Calculated properties

With transition-state theory on r2SCAN+rVV10 (no better than guessing on published processes), we obtain for the initial uptake of MoCl5 after the inhibitor 3-hexyne (100 Pa; a full layer wherever it stays) on pristine Mo(110) compared to a-TiO₂ with a surface OH density of 4.1 per nm² (precursor supplied at 10 Pa) (remark: this method missed its lab check on sticking probabilities; first steps on ideal surfaces, not a film's selectivity; one patch of a glass that a learned potential made; this approach missed its lab check on selectivity; uptake on Mo(110) is rough; uptake on TiO2 is rough) an orders of magnitude by which uptake on Mo(110) is faster than on TiO₂ at 250 °C of 0.0.
Calculations on a single Al adatom on bare InP(110) (unreacted with the surface) with HSE06+D3(BJ)//r2SCAN+rVV10 (remark: the same calculation in r2SCAN+rVV10 missed its lab check; may include a change of the surface itself) yield an adatom adsorption energy vs. free atom, sign chosen so that positive means bound of 2.53 eV.
With B3LYP-D4/C-PCM, we obtain for the second transition state in the aqueous cleavage of the Si-O bond of Si(OH)3-OH by two HF (3 further explicit waters, etchant at 1 mol/L, its parts already together, associative path; at this point: 3 H transfers) a Si–O distance to the leaving group of 1.871 Å and a magnitude of the imaginary vibrational frequency of 529 cm⁻¹.
With HSE06 hybrid DFT, we obtain for the Hᵢ–W_Hf complex in m-hafnium oxide (charge-state-specific ground-state geometry) (remark: not checked against measurements) a transition level ε(0/-1) measured from the VBM of 4.67 eV, a shift per unit pressure of the (0/-1) defect level measured from the valence band edge, E_T − E_V of 35 meV/GPa and a d[E_C − ε(0/-1)]/dP of -34 meV/GPa.
Calculations on Ag migration by the interstitial mechanism in Nb2N [P-31m] with r2SCAN meta-GGA yield a net Bader charge of the Ag atom in the transition state of -0.70 e, a magnetic moment of Ag at the transition state of 0.0 μ_B, a defect relaxation volume in the saddle-point configuration of 18.4 Å³, a d_min(Ag-Nb) at the TS of 2.33 Å and a d_min(Ag-N) at the TS of 2.74 Å.
Calculations on an extra Sr atom in organosilicate glass (SiCOH) with two methyl groups to three Si (charge 0, mean over cells' lowest sites) with PBEsol on r2SCAN geometries (remark: not checked against measurements; the glass is a bond-switching model) yield a solution energy with respect to elemental bulk Sr of -0.12 eV and a dissolution energy with respect to a free Sr atom of -1.93 eV.
Calculations on the band of the bend of GeH bonded to Ge and two Si (2 modes per cell) at the reacting site before the step Cl* + H* → HCl(g) (at the two atoms of one dimer (Ge-Cl and Ge-H)) on otherwise pristine 2×1-reconstructed silicon (001) surface (cell area 2.4 nm²) with DFT (PBEsol) (remark: not checked against measurements; rough, from few k-points) yield an IR band intensity per simulation cell (sum over both field directions parallel to the surface) of 840 km/mol.
With r2SCAN meta-GGA, we obtain for ordered Sc-for-Al substitution (1 per 6 Al sites) in aluminum nitride [P6₃mc] (wurtzite phase, neutral Al₅ScN₆ cell with P31m symmetry, under uniaxial tensile stress in the [0001] direction) (remark: not checked against measurements; earlier instabilities weren't tested) an ideal tensile strength (first maximum of the true stress) of 36.7 GPa, an ε_eng at peak tensile stress of 16 % and a Δσ_ideal/σ_ideal(pure host) of -14.0 %.
Calculations on Ce-substituted HfO₂ (monoclinic, P21/c) with a Ce cation fraction of 12.5% (zero pressure, one Hf₂₈Ce₄O₆₄ SQS) with HSE06 hybrid DFT (remark: not checked against measurements) yield an orientationally averaged ε_∞ of 4.40.
With CCSD(T)//PBE0-D3(BJ), we obtain for the gas-phase reaction [GaH2(OiPr)]2 → 2 GaH2(OiPr) (remark: not checked against measurements) an enthalpy change of dissociation at 298 K of 199.2 kJ/mol.
With DLPNO-CCSD(T)/CBS//B3LYP-D4 plus ωB97M-V/SMD solvation, we obtain for the wet-etch step in which HF in water breaks the Si-Sn bond of the SiGeSn cluster model SiF₃-SnH₃ (with 3 extra explicit water molecules and 1 M etchant, via an associative route other than the lowest route identified) (remark: this method missed its lab check) a Gibbs energy of activation at 25 °C taken as the largest increase from the reactants or any preceding minimum of 66.8 kJ/mol.
Calculations on an O atom (bonded to 2 Ga and 1 Zn at 1.84 to 2.08 Å) in amorphous InGaZnO4 (cooled at 270 K/ps) (defect-free, quenched sample 6) with r2SCAN with semicore states (remark: such values missed their lab check; a learned potential made the glass; the sign means little, as η is near 1) yield an electric quadrupole coupling constant C_Q of the O-17 nucleus of -3.96 MHz.
Calculations on SnO2 (P42/mnm) with Bi on 4.17% of the Sn sites (1.1×10²¹ cm⁻³) (periodic array of neutral dopants, at the undoped r2SCAN lattice, no spin-orbit coupling) with LAK on r2SCAN geometries (remark: not checked against measurements; its carriers are neither clearly free nor bound) yield a magnetic moment per dopant atom of 0.99 μ_B, a local magnetic moment of Bi of 0.29 μ_B and a magnetic moment on the atoms neighboring Bi of 0.61 μ_B.
Calculations on the reaction Ru(EtCp)2 → C14H17Ru* + H* (by C-H scission; Ru(EtCp)2 = bis(ethylcyclopentadienyl)ruthenium) at a full inhibitor layer of acetic acid (bound by AcOH + OH* → C2H3O2* + H2O; 5.6 per nm²) on Cu2O(100) with 5.6 bridging OH per nm² (a model of copper's native oxide) (1.43 nm² cell, gas at 10 Pa) with transition-state theory on rev-vdW-DF2//r2SCAN+rVV10 (remark: not checked against measurements; a higher saddle may lie on the way; other bonds change too; the product can fall back, so it assumes a further step that takes 1 s; with estimated vibrations) yield a log10(net TOF / s⁻¹) at 150 °C, without competing reactions of -35.8, a log10(net TOF / s⁻¹) at 250 °C, without competing reactions of -31.6 and a log10(net TOF / s⁻¹) at 350 °C, without competing reactions of -28.7.
Calculations on a Ga atom (bonded to 4 O; to 5 O without the defect; 3.26 Å from the defect) at interstitial H (charge +1; as a hydroxyl; nearest metals Ga at 2.6 Å, Zn at 2.6 Å, Ga at 2.6 Å, Ga at 2.9 Å and Ga at 3.3 Å) in a-In–Ga–Zn–O with cation ratio In:Ga:Zn = 2:3:1 with r2SCAN meta-GGA (remark: such values missed their lab check; a learned potential made the glass) yield a nuclear quadrupole coupling constant C_Q of ⁷¹Ga of 17.0 MHz and an EFG tensor asymmetry of 0.47.
With r2SCAN with half a core hole, we obtain for an O atom (of a hydroxyl; neighbours In at 2.08 Å (which has 5 O), In at 2.13 Å (6 O); H at 0.970 Å; 0.97 Å from the defect) at interstitial H (charge +1; as a hydroxyl; nearest metals In at 2.5 Å, In at 2.7 Å, Ga at 2.7 Å, In at 2.8 Å and In at 2.9 Å) in a-In–Ga–Zn–O with cation ratio In:Ga:Zn = 10:1:1 (1 eV broadening, energies calibrated against the measured ZnO peak) (remark: such values missed their lab check; a learned potential made the glass; includes a lasting rearrangement of the glass) a leading-edge position of the O K-edge XAS at σ_abs = 0.25 Mb of 533.55 eV, an O K-edge XAS centroid (528–548 eV) of 540.23 eV, an O K-edge NEXAFS peak position (1st of 3) of 535.2 eV, an energy of the 2nd of 3 maxima in the oxygen K-edge X-ray absorption spectrum of 540.3 eV and an O K-edge absorption peak energy (3rd of 3 peaks) of 547.2 eV.
Calculations on the reaction N-H* + SiCl4 → N-SiCl3* + HCl (first ligand exchange) on α-cristobalite SiO₂(101) with a surface NH₂ density of 4.9 nm⁻² (1.63 nm² supercell) with transition-state theory on RPBE//r2SCAN+rVV10 (remark: r2SCAN+rVV10 missed its lab check on barriers; the surface is metastable, as it has a lower form) yield a base-10 logarithm of the forward reaction rate (s⁻¹ per vacant site) for the gaseous reactant at 1 Torr and 100 °C of -12.7, a base-10 logarithm of the forward reaction rate (s⁻¹ per vacant site) for the gaseous reactant at 1 Torr and 200 °C of -9.9, a base-10 logarithm of the forward reaction rate (s⁻¹ per vacant site) for the gaseous reactant at 1 Torr and 300 °C of -8.0 and a base-10 logarithm of the forward reaction rate (s⁻¹ per vacant site) for the gaseous reactant at 1 Torr and 400 °C of -6.7.
Calculations on intermetallic La₂Pd₂Pb [P4/mbm] (DFT-r2SCAN optimised crystal structure) with PBEsol + Boltzmann transport with a constant relaxation time (remark: the same calculation in r2SCAN missed its lab check on Hall coefficients for a constant mean free path; the mean Hall coefficient's sign depends on the scattering that is assumed) yield an ordinary Hall coefficient R_0 at 295 K in a weak field parallel to a (negative for electron-like carriers) of 1.26 ×10⁻¹⁰ m³/C, a normal Hall coefficient at 295 K in a weak magnetic field parallel to c (negative for n-type conduction) of -0.888 ×10⁻¹⁰ m³/C and an ordinary R_H at 295 K (low-field limit, directional average, negative if electron-like) of 0.546 ×10⁻¹⁰ m³/C.
Calculations on the reaction [CH2O]* + HfI4 → I* + [CH2O]HfI3* at a full inhibitor layer of trimethoxy(propyl)silane (bound by Si(nPr)(OMe)3 → SiC5H13O2* + CH2O* + ½ H2; 2.0 per nm²) on bare W(110) surface (1.48 nm² supercell) with r2SCAN+rVV10 (remark: not checked against measurements; from a constrained structure, not a true saddle; the true top may be higher) yield a saddle-point energy relative to the isolated reactants of 0.16 eV and an activation barrier from the adsorbed state of 0.89 eV.
With HSE06 hybrid DFT, we obtain for the point defect V_Si in 4H-silicon carbide [P6₃mc] (at the k site of Si, total magnetic moment 2 μ_B for q = -2 and 1 μ_B for q = -3) (remark: such energies were too low in their lab check) a vertical PL energy, conduction band electron captured by the defect at q = -2 of 0.13 eV, a vertical electron photoionization energy of the defect in charge state -3 of 0.79 eV, a vertical photoluminescence energy for hole capture at charge -3 of 2.35 eV and a vertical absorption energy for exciting a valence band electron to the defect at charge -2 of 3.01 eV.
With HSE06 + Boltzmann transport with a constant mean free path, we obtain for the yttrium telluride YTe₂ [P4/nmm] (DFT-r2SCAN optimised crystal structure) (remark: the same calculation in r2SCAN missed its lab check; without dispersion, so weakly bound layers or chains may lie too far apart; may not be converged; so anisotropic that a polycrystal's value can lie far from the mean; numerically unsure, as it hardly conducts in one direction) an ordinary Hall coefficient R_0 at 295 K in a weak field parallel to a (negative for electron-like carriers) of -4.44 ×10⁻¹⁰ m³/C, a normal Hall coefficient at 295 K in a weak magnetic field parallel to c (negative for n-type conduction) of 0.000 ×10⁻¹⁰ m³/C and an ordinary R_H at 295 K (low-field limit, directional average, negative if electron-like) of -2.96 ×10⁻¹⁰ m³/C.
With B2GP-PLYP-D3(BJ)//ωB97X-D3(BJ), we obtain for the electron-induced loss of a singly charged iodine cation from gas-phase FeI₂ leaving neutral FeI and 2 free electrons (remark: not checked against measurements; includes a large, rough spin-orbit shift; a ground state's spin is unsure) a 0 K thermochemical threshold energy of 13.62 eV.
Calculations on the gas-phase dissociative ionization e⁻ + AsOF → AsF⁺ + O + 2 e⁻ with r2SCAN-D4//ωB97X-D3(BJ) (remark: not checked against measurements) yield a 0 K thermochemical threshold energy of 15.00 eV.
With rev-vdW-DF2, we obtain for Ta(CH₃)F₄ on the Al-terminated (110) surface of Al₃Ta (remark: this method missed its lab check; some starts fell apart, so it may be short-lived) a ΔE_form (ref. Ta(s), CH₄(g), HF(g), H₂(g)) of -5.51 eV.